r2SCAN predicts that interstitial O in NiSi [Pnma] (another low site, O next to 2 Si and 1 Ni, 1.32 Å from the nearest ideal Si site) has a closest O-Si contact of 1.66 Å and a closest O-Ni contact of 1.85 Å. rev-vdW-DF2 predicts that an adlayer of atomic Al on Al-terminated D023-ZrAl3(110) (slab cell with a surface area of 1.47 nm²) has an electron work function at a surface coverage of 0.7 nm⁻² of 4.25 eV, an average Bader charge per adsorbate at a coverage of 0.7 nm⁻² of 0.02 e, an electron work function at a surface coverage of 2.0 nm⁻² of 4.32 eV, an average Bader charge per adsorbate at a coverage of 2.0 nm⁻² of 0.02 e, an electron work function at a surface coverage of 16.3 nm⁻² of 4.28 eV and an average Bader charge per adsorbate at a coverage of 16.3 nm⁻² of 0.00 e. r2SCAN gives a Ga atom (neighbours O at 1.81, 1.87, 1.87, 2.01 and 2.20 Å; nearest metal Zn at 2.82 Å) in amorphous phase of In-Ga-Zn-O with 5:1:3 cation stoichiometry (pristine structure from quench run 6) (remark: not checked against measurements; a learned potential made the glass) a Ga 1s XPS binding energy shift (initial-state approximation) referenced to the mean of all Ga sites in the defect-free film of -0.09 eV. harmonic transition-state theory on r²SCAN+rVV10//rev-vdW-DF2 gives the reaction CH3CH2OH* → CH2CH2OH* + H* on Rh(111) precovered with 1.3 hfac per nm² (1.57 nm² cell, hfac: hexafluoroacetylacetonate) (remark: the same calculation in rev-vdW-DF2 missed its lab check on clean surfaces' barriers; any barrier to entering the layer is left out; the slab's lower magnetic state isn't used) a log₁₀ of the reaction probability per gas-surface collision at 300 °C, without blocking by the layer of 0.0. r2SCAN gives a Ga atom (bonded to 4 O; 3.64 Å from the defect) at interstitial H (charge +1; as a hydroxyl; nearest metals Ga at 2.3 Å, In at 2.6 Å, In at 2.8 Å, Ga at 3.1 Å and In at 3.2 Å) in amorphous phase of In-Ga-Zn-O with 2:1:1 cation stoichiometry (remark: such values missed their lab check; a learned potential made the glass; includes a lasting rearrangement of the glass) a quadrupole interaction constant C_Q of the ⁷¹Ga nucleus of 15.5 MHz and an asymmetry parameter η of the electric field gradient tensor of 0.34. r²SCAN on HSE06 geometries predicts that Tc on Hf's site in monoclinic HfO2 [P21/c] (charge -2, spin 1/2, about C1 symmetry, nucleus: Hf with 7 O at 2.00 to 2.25 Å, 3.28 Å from the atom with the most spin) (remark: hardly checked against measurements for such a metal; the isotropic part lacks core polarization) has an isotropic hyperfine coupling constant of ¹⁷⁷Hf of 7.25 MHz and a ¹⁷⁷Hf dipolar HFC A_dip (A∥ = A_iso + 2A_dip) of 0.30 MHz. HSE06 predicts that the C-Fe pair (C_O–Fe_Ga) in β-Ga2O3 [No. 12] (charge +1, spin 2, on the Ga site with 6 O at a mean 2.00 Å and the O site with 3 Ga at a mean 1.87 Å, about Cs symmetry) (remark: may be spin-contaminated) has a total net spin on carbon atoms of -0.41 electrons, a total net spin on iron atoms of 4.02 electrons, a total net spin on gallium atoms of 0.01 electrons and a total net spin on oxygen atoms of 0.38 electrons. PBEsol predicts that cubic NbN [No. 225] (stretched equally in all directions within (111), thickness unconstrained) (remark: in r2SCAN the structure is unstable, or nearly so, even before it's strained) has a mean in-plane true stress σ∥ (biaxial ε = 0.8%) of 2.65 GPa, a mean in-plane true stress σ∥ (biaxial ε = 2%) of 7.26 GPa, a mean in-plane true stress σ∥ (biaxial ε = 4%) of 15.5 GPa, a mean in-plane true stress σ∥ (biaxial ε = 6%) of 22.4 GPa, a mean in-plane true stress σ∥ (biaxial ε = 8%) of 28.5 GPa and a mean in-plane true stress σ∥ (biaxial ε = 10%) of 33.0 GPa. rev-vdW-DF2 predicts that the band of the C-H stretch of CH3 bonded to C (one mode per cell) at the reacting site before the step (O)2Hf(NEtMe)2* + H2O → (O)2Hf(NEtMe)(OH)* + HNEtMe (earlier: Hf(NEtMe)4 binds at O-H and loses NEtMe as HNEtMe, then the grafted group loses NEtMe as HNEtMe to another O-H) on amorphous SiO2 surface model (OH coverage = 4.1 nm⁻²) (1.5 nm² per periodic cell) (remark: one small patch, and a learned potential made the glass) has an average length of the bonds undergoing the stretching vibration of 1.103 Å. transition-state theory on HSE06-D3(BJ)//r²SCAN+rVV10 predicts that the etch step (*N)2SiF2 + HF(g) + NH3(g) → (*N)SiF3 + *NH + NH3(g) (HF breaking the Si-N back bond, with NH3 as the proton's relay; once the site has reacted with 1 HF) on a-Si3N4 with 4.3 NH2/nm² and 4.3 NH/nm² (site: Si, initial bonds: F 1.59 Å, F 1.61 Å, N 1.73 Å, N 1.75 Å, bond broken: 1.75 Å, cell area: 1.16 nm²) (remark: r2SCAN+rVV10 missed its lab check on barriers; a lower path may exist; a proton is already shared or passed in the adsorbed state; its edge-sharing tetrahedra may be unusually reactive; one patch of a glass that a learned potential made; one site of one small amorphous model; the surface is metastable, as it has a lower form) has a log10 of the forward rate constant (s⁻¹) at 250 °C, starting from the adsorbed reactant of -3.5 and a log10 of the forward rate constant (s⁻¹) at 600 °C, starting from the adsorbed reactant of 2.6. HSE06 on r²SCAN+rVV10 geometries predicts that an unsupported (100) nanosheet comprising 3 cationic layers of t-Hf0.5Zr0.5O2 (P42/nmc) (indices in the a, b, c = 3.6, 3.6, 5.2 Å setting, Hf/Zr alternating plane by plane, adsorbate-free) (remark: not checked against measurements; the film left that phase as it relaxed, and what it became depends on the search; the k-mesh can miss a band edge) has a depth of the valence band maximum below the higher of the two surface vacuum levels of 8.58 eV, an electron affinity Eea of the termination with the higher vacuum energy of 2.94 eV and a calculated E_gap (counting any surface states) of 5.6 eV. r²SCAN+rVV10 predicts that (001)-oriented polar orthorhombic ZrO2 (space group Pca2_1) between short-circuited (0001)-oriented hafnium electrodes (abrupt-interface single-domain slab with 8 cation planes, film lattice imposed in plane on hcp Hf, zero of polarization at cubic fluorite) (remark: not checked against measurements) has a zero-field Pz of the mid-film structure (cubic fluorite reference) of 52.8 μC/cm2, an electric flux density at the center of the film of 52.4 μC/cm2, a perpendicular strain ε⊥ at the centre of the film, measured from bulk with the same in-plane lattice of 0.2 % and a mean out-of-plane polar cation–anion displacement δz in the bulk crystal of 0.29 Å.